DFT results

Q: What does r2SCAN+rVV10 with HSE06 band edges give for bismuth ferrite (11-20) [R3c] with an YPt<sub>3</sub>(110) [Pm-3m] overlayer (remark: this method failed a lab check: a barrier's change between two metals on one substrate)?
A: The electron barrier is 1.26 eV and the hole barrier is 2.12 eV.

Q: What does r2SCAN+rVV10 give for a silver(100) [Fm-3m]/dysprosium oxide (110) [Ia-3] stack?
A: The shortest distance across is 2.38 Å and the interface dipole is 1.63 eV.